Simulation summary

At the PBEsol + Landauer transport level, the Cu-doped Σ5 (001) twist grain boundary of fcc Al (substituted for Al, areal solute concentration 1.25 atoms/nm²) (remark: the same calculation in r2SCAN missed its lab check on pure metals' clean boundaries; the solute changed the boundary's structure; may not be converged) shows an excess specific resistance relative to the clean boundary of 0.006 fΩ m², a specific resistance of 0.228 fΩ m², a ⟨R⟩, average electron reflection probability of 26.0 % and a Landauer conductance per unit area of 1.140 ×10¹⁵ S/m².
At the rev-vdW-DF2 level, Cl transfer from AlCpCl2* to the surface, AlCpCl2* → AlCpCl* + Cl*, on IrAl(110), Al/Ir-terminated (remark: this method missed its lab check; an adsorbate's ring lies on the surface, and has nearly left its metal; the saddle has no imaginary mode on a rigid slab) shows an activation barrier relative to the adsorbed reactant of 0.34 eV.
At the transition-state theory with Eckart tunneling on PBE0-D3(BJ)//ωB97X-D3(BJ) level, the gas-phase abstraction Rh(C2H4)2(acac) + F → Rh(CH3C(O)CHC(CH2)O)(C2H4)2 + HF (acac: acetylacetonate) (remark: not checked against measurements; in ωB97M-V at 300 °C it's limited by collisions, so only an upper bound; overstated, as the saddle lies below the reactants) shows a log10 of the high-pressure-limit rate constant (cm³ molecule⁻¹ s⁻¹) at 100 °C of -9.3, a log10 of the high-pressure-limit rate constant (cm³ molecule⁻¹ s⁻¹) at 200 °C of -9.2, a log10 of the high-pressure-limit rate constant (cm³ molecule⁻¹ s⁻¹) at 300 °C of -9.2 and a log10 of the high-pressure-limit rate constant (cm³ molecule⁻¹ s⁻¹) at 400 °C of -9.2.
At the ωB97X-D3(BJ) level, the post-reaction complex of the gas-phase protolysis PtF6 + CH3CH2OH → Pt(CH3CH2O)F5 + HF (triplet state) shows a ΔS(298 K, 1 bar) relative to separated reactants of -121.7 J/(mol K), a Hirshfeld charge of the first reactant fragment of -0.44 e and a fragment spin population of reactant 1 of 1.08.
According to r²SCAN on r²SCAN+rVV10 geometries, a C atom (bonded to 2 F and C) of intact adsorbed hexafluorobutadiene on bare monoclinic-phase ZrO2 (-111) substrate (0.75 nm⁻² coverage) (remark: at best metastable, as a reacted form is lower) has an atoms-in-molecules (AIM) charge on C in the ground state of 1.09 e, a Bader atomic charge q(C) in the core-hole final state, hole charge counted of 0.28 e and an increase in the adsorbate's Bader electron population with the core hole (an overestimate of the charge transfer) of 0.23.
At the r²SCAN+rVV10 level, a bilayer of HfSSe (Se-Hf-S from the bottom) on HfSSe (S-Hf-Se from the bottom) in AbC BcA stacking (sites lettered from the bottom, anions in capitals) (remark: not checked against measurements) shows a valence-band maximum (VBM) at Γ vs. vacuum above the slab of -6.076 eV, a VBM weight on layer 1 from the bottom of 50 %, a VBM weight on layer 2 from the bottom of 50 %, an energy of the conduction band bottom at M with the top-side vacuum level set to zero of -5.032 eV, a fraction of the CBM state localized on layer 1 from the bottom of 50 % and a fraction of the CBM state localized on layer 2 from the bottom of 50 %.
At the r²SCAN+rVV10 level, the reaction Cu(SCH3)* + Cl* + CH3SH(g) → Cu(SCH3)2* + HCl(g) at a top Cu atom (originally bonded to 4 Cl) on CuCl2(001) surface (lateral cell area of 1.67 nm²) (remark: not checked against measurements; a lower magnetic state may exist) shows an energy change on ligand uptake of -0.22 eV.
According to DFT-PBEsol, a 3-atom Zn cluster on clean beta-phase Si3N4(0001) (most stable configuration found, no reaction with the surface) (remark: the same calculation in r2SCAN+rVV10 missed its lab check; the intact adatom is only metastable; the surface is metastable, as it has a lower form) has a per-atom dissociation energy of the supported cluster into isolated adatoms of 0.52 eV and a detachment energy of one atom to an isolated adatom of 1.69 eV.
According to RPBE//rev-vdW-DF2, the reaction ScCp2Cl* → ScCp2* + Cl* on Al/Sc-terminated Al3Sc(111) precovered with 2.5 (Cp) per nm² (2.03 nm² cell) (remark: the surface itself rearranges) has a difference in gas-referenced transition-state energy between the covered and clean surfaces (covered − clean) of 1.00 eV.
At the LAK on r²SCAN geometries level, a Ga atom (bonded to 4 O at 1.83 to 1.89 Å) (the higher in coupling of 2 such) in amorphous InGaZnO_x (In/Ga/Zn molar ratio 3/2/1) (defect-free, melt-quenched sample 7) (remark: such values missed their lab check; a learned potential made the glass) shows a ⁷¹Ga quadrupolar coupling constant C_Q of 16.1 MHz.
At the hybrid DFT (HSE06) level, La on Hf's site next to Ta on Hf's site in HfO2 (Pca21) (charge -3, spin 1/2, about C1 symmetry, nucleus: O with 1 Ta at 2.05 Å, 2 Hf at 2.07 Å and 1 La at 2.57 Å, 2.05 Å from the atom with the most spin) (remark: the electron may be partly the host's own) shows a ¹⁷O principal hyperfine coupling constant (smallest in magnitude) of 5.17 MHz, an intermediate-magnitude principal value of the ¹⁷O hyperfine tensor of 5.86 MHz, a ¹⁷O A-tensor eigenvalue of largest magnitude of -8.22 MHz and a core contribution to the ¹⁷O Fermi contact term of 1.83 MHz.
According to harmonic transition-state theory on r²SCAN+rVV10//rev-vdW-DF2, the reaction Rh(CH2CHCHCH2)(Cp)* → Rh(Cp)* + CH2CHCHCH2* on Rh(111) precovered with 7.6 CO per nm² (simulation cell of 1.57 nm² in the surface plane) (remark: the same calculation in rev-vdW-DF2 missed its lab check on clean surfaces' barriers; a lower path may have been missed; DFT didn't follow the whole path; the slab's lower magnetic state isn't used; may be too fast, as any rise to the separated fragments isn't counted) has a log₁₀ of the reaction probability per gas-surface collision at 300 °C, without blocking by the layer of 0.0.
At the DFT (r2SCAN) level, the Ag_Zn–H_i complex in zinc-blende ZnS (charge 0, C3v symmetry, local vibrational mode: the 2nd highest of 4, a bend or wag of H across its bond to S, 2-fold degenerate) shows a deuterium isotopic shift Δν in the harmonic approximation (D substituted for the defect H) of -132.2 cm⁻¹ and a harmonic H/D frequency ratio with the defect's H replaced by D of 1.342.
According to DFT (r2SCAN), an O atom (bonded to 4 In; 2.97 Å from the defect) at interstitial H (charge -1; as a hydroxyl; nearest metals In at 2.5 Å, In at 2.5 Å, Ga at 2.5 Å, Ga at 2.6 Å and In at 2.6 Å) in amorphous In-Ga-O with In:Ga = 1:2 (remark: not checked against measurements; a learned potential made the glass; metals trap two of the electrons, and in HSE06 such forms are almost never as stable as charge +1; without the cell's charged background, about 0.2 eV higher per unit of positive charge; with the core hole its sign may differ) has an initial-state O 1s core-level shift (CLS) from the mean O binding energy in the defect-free film of -0.04 eV and an initial-state O 1s core-level binding energy shift relative to the same atom in the defect-free structure of -0.14 eV.
At the r²SCAN+rVV10 level, initially bare tetragonal SrTiO3(001), TiO2-ended, after replacing 14.9 O per nm² by S (lateral cell area of 1.21 nm²) (remark: a rebuilt layer, which a real surface needn't reach) shows an E_HOMO of the slab's top half (vs. vacuum level) of -6.82 eV and a LUMO energy of the top half of the slab with respect to the vacuum level of -5.04 eV.
According to r²SCAN+rVV10, ferroelectric t-BaTiO3(001) (P4mm) between (001)-oriented iron plates with no voltage across them (16 cation planes thick, ending in TiO2 below and BaO above, bcc Fe strained to fit the film, abrupt single-domain model, polarized away from the top interface, reached by spontaneous reversal from the opposite polarity, planes counted from the interface that the polarization points away from) (remark: not checked against measurements) has a layer-projected DOS at the Fermi energy, cation layer 7 of 0.0010 per eV per cation, a layer-projected DOS at the Fermi energy, cation layer 8 of 0.088 per eV per cation, a layer-projected DOS at the Fermi energy, cation layer 9 of 0.0013 per eV per cation, a layer-projected DOS at the Fermi energy, cation layer 10 of 0.11 per eV per cation, a layer-projected DOS at the Fermi energy, cation layer 11 of 0.0014 per eV per cation and a layer-projected DOS at the Fermi energy, cation layer 12 of 0.12 per eV per cation.
At the PW6B95-D3(BJ)//ωB97X-D3(BJ) level, the gas-phase oxidative addition CoH(PF3)3 + SiH2Cl2 → CoH(SiH2Cl)Cl(PF3)3 (remark: the same calculation in ωB97M-V missed its lab check on activation energies) shows an activation enthalpy at 298 K relative to the separated reactants on the singlet surface of -11.0 kJ/mol.
At the LAK on r²SCAN geometries level, a Zn atom (neighbours O at 1.98, 2.04, 2.05 and 2.07 Å; nearest metal Ga at 2.86 Å; 2.27 Å from the defect) at an O vacancy (charge +2; the missing O was bonded to 1 In, 1 Ga and 2 Zn; nearest metals Zn at 2.1 Å, Zn at 2.3 Å, In at 2.4 Å, Ga at 2.4 Å and Zn at 3.3 Å) in amorphous InGaZnO_x (In/Ga/Zn molar ratio 2/1/3) (remark: such values missed their lab check; a learned potential made the glass) shows a zinc-67 quadrupolar coupling C_Q of 48.2 MHz and an EFG tensor asymmetry of 0.14.
At the LAK on r²SCAN geometries level, an O atom (bonded to 3 Ga; 3.33 Å from the defect) at interstitial H (charge +1; as a hydroxyl; nearest metals Ga at 2.4 Å, Zn at 2.5 Å, Ga at 2.6 Å, Ga at 3.0 Å and Ga at 3.1 Å) in amorphous Ga-Zn oxide (Ga:Zn = 2:1) (remark: such values missed their lab check; a learned potential made the glass) shows a ¹⁷O QCC (C_Q) of 5.76 MHz.
At the harmonic transition-state theory on optB88-vdW//rev-vdW-DF2 level, Al(C2H5)2F(a) → Al(C2H5)2(a) + F(a) on the Al-terminated (10-11) face of Ni2Al3 (remark: the same calculation in rev-vdW-DF2 missed its lab check on barriers) shows a log10(kf/s⁻¹) at 200 °C of 5.9, a log10(kf/s⁻¹) at 300 °C of 7.0, a log10(kf/s⁻¹) at 400 °C of 7.8, a log10 kb (s⁻¹ per site, unit coverages) at 300 °C of 8.9 and a log10 of the reactive uptake coefficient per gas-surface collision at T = 300 °C of 0.0.
At the DFT (r2SCAN) level, a Ga atom (bonded to 4 O; 3.96 Å from the defect) at interstitial H (charge -1; as a hydroxyl; nearest metals Ga at 2.5 Å, In at 2.7 Å, In at 2.8 Å, In at 3.0 Å and Ga at 3.0 Å) in amorphous InGaZnO_x (In/Ga/Zn molar ratio 2/3/1) (remark: not checked against measurements; a learned potential made the glass; it may ionize in a larger cell; metals trap two of the electrons, and in HSE06 such forms are almost never as stable as charge +1; without the cell's charged background, about 0.2 eV higher per unit of positive charge; with the core hole its sign may differ) shows an initial-state Ga 1s core-level shift (CLS) from the mean Ga binding energy in the defect-free film of -0.12 eV and an initial-state Ga 1s core-level binding energy shift relative to the same atom in the defect-free structure of 0.08 eV.
At the HSE06 ΔSCF on r²SCAN geometries level, an O atom (of a hydroxyl; neighbours Ga at 1.92 Å (which has 5 O), Ga at 1.96 Å (3 O); H at 0.976 Å; 0.98 Å from the defect) at interstitial H (charge -1; as a hydroxyl; nearest metals Ga at 2.4 Å, Ga at 2.5 Å, Ga at 2.7 Å, Ga at 2.9 Å and Ga at 3.2 Å) in amorphous Ga2O3 (remark: a learned potential made the glass; metals trap two of the electrons; includes a lasting rearrangement of the glass; without the cell's charged background, about 0.2 eV higher per unit of positive charge) shows an O 1s core-level shift (CLS) from the mean O binding energy in the pristine film of 1.06 eV.
According to r²SCAN+rVV10, SiH2(NEt2)2 adsorbed on Ge(100)-(2×1), with one Cl on each dimer atom (intact molecule, surface coverage 0.39 nm^-2) has a deformation energy of the surface of 0.00 eV, an adsorbate contribution to the deformation energy of 0.02 eV, an adsorbate-slab interaction energy, excluding deformation energies of -0.53 eV and a non-local van der Waals contribution to the adsorption energy of -0.37 eV.
At the TASK on r²SCAN geometries level, cubic SrTiO3 (Pm-3m) with a 6.25% Sb fraction on the Ti sublattice (1.0×10²¹ cm⁻³) (without spin-orbit coupling, periodic arrangement of neutral dopant atoms, undoped bulk r2SCAN cell dimensions) (remark: not checked against measurements; forms that distort the whole host were lower) shows a doping-induced shift of the lowest sublevel of the split valence band edge of -0.192 eV, a spectral weight (SW) of the lowest of the levels split from the top of the valence band of 20 %, a shift caused by doping in the second lowest of the levels split from the top of the valence band of -0.052 eV and a VBM spectral weight (second split component from the bottom) of 79 %.
At the optB88-vdW//rev-vdW-DF2 level, Mo(N(CH3)2)4 adsorbed on Mo(321) precovered with 3.0 N(CH3)2 per nm² (simulation cell of 1.67 nm² in the surface plane) (remark: the same calculation in rev-vdW-DF2 missed its lab check on clean surfaces; an adsorbed state may be short-lived) shows a ΔE_ads relative to the clean surface (positive = weaker adsorption) of 2.18 eV.
At the PW6B95-D3(BJ)//ωB97X-D3(BJ) level, gas-phase ligand exchange between Si(CH3)4 and GeH4 to form SiH(CH3)3 and GeH3CH3 (remark: not checked against measurements) shows an enthalpy change of the reaction at 298 K of 17.4 kJ/mol.
At the DFT (r2SCAN) level, cleavage on the (110) plane of CuAl2 (I4/mcm) (C16 structure, cut between atomic planes 1.35 Å apart, with 1 Al per cell outermost on one side and 2 Al per cell on the other) (remark: not checked against measurements) shows a Griffith work of fracture after relaxation in a 1×1 in-plane cell (both fracture surfaces together) of 2.42 J/m2, a rigid decohesion energy (sum over both surfaces, no relaxation) of 2.52 J/m2, a σ_max of the rigid traction–separation curve of 17.0 GPa, a crack opening at the maximum of the traction–separation curve of 0.52 Å and a rigid W_sep per broken bond of 0.36 eV.
At the DD-PBE0 on HSE06 geometries level, the Mg_Si–Sc_Si complex in 4H-carborundum (4H polytype, charge -1, spin 1, on the hexagonal site of Si and the quasi-cubic site of Si, about C1 symmetry, nucleus: Mg with 4 C at 2.06 to 2.14 Å, part of the defect, 2.09 Å from the atom with the most spin) (remark: the ground state is unsure) shows a ²⁵Mg quadrupolar coupling constant CQ of -13.4 MHz and a spin density integrated over the atom's Voronoi cell of 0.071 electrons.
According to hybrid DFT (HSE06), interstitial O near the a-HfO2/a-InGaZnO4 interface (0.8 Å inside amorphous HfO2 from interface 2, 1×Hf + 1×In + 1×O bonding in charge state 0, 3×Hf + 1×In in charge state -2) (remark: one site in one model; not converged with the cell's size; this method missed its lab check) has a defect effective U parameter centered on charge state -1 of -0.41 eV.
According to LAK on r²SCAN geometries, a Ga atom (bonded to 5 O; 3.30 Å from the defect) at an O vacancy (charge +2; the missing O was bonded to 1 In and 2 Ga; nearest metals Ga at 2.6 Å, In at 2.6 Å, Ga at 2.8 Å, Ga at 3.0 Å and Ga at 3.2 Å) in amorphous InGaZnO_x (In/Ga/Zn molar ratio 1/4/1) (remark: such values missed their lab check; a learned potential made the glass) has a ⁷¹Ga quadrupolar coupling constant C_Q of 3.5 MHz.
According to r²SCAN+rVV10, the ligand transfer F* + SiCl4 → Cl* + SiFCl3, which hands Cl to the added Zr atom (originally bonded to 6 F; already with 2 Cl in place of as many F) on β-ZrF4(100) plus one ZrF4 formula unit (lateral cell area of 1.54 nm²) has a net Bader charge on the reacting F atom at the saddle point of -0.85 e, a net Bader charge on the reacting Zr atom at the saddle point of 2.63 e, a net Bader charge on the reacting Si atom at the saddle point of 3.05 e and a net Bader charge on the reacting Cl atom at the saddle point of -0.70 e.
At the DFT (r2SCAN) level, a Ni_Al center in rhombohedral perovskite lanthanum aluminium oxide (ground-state configuration in each charge state) (remark: rough, as the host's stress is far from linear; not checked against measurements) shows a relaxation volume of the defect with charge 0 of 2.4 Å^3.